Crystal  Symmetry  Method  Calculated band gap with spin-orbit coupling [eV]
Au₄Ba₃As₄  C2/m, #12  HSE06  0.00